Simulation summary

r2SCAN gives interstitial H in amorphous In-Ta oxide (In:Ta = 5:1) (mean over sites) (remark: a learned potential made the glass; not checked against measurements; some of its traps are shallow in r2SCAN, and may ionise in a larger cell) a ΔE(hydride → OH beside 2 trapped e⁻, q = -1) of -0.59 eV.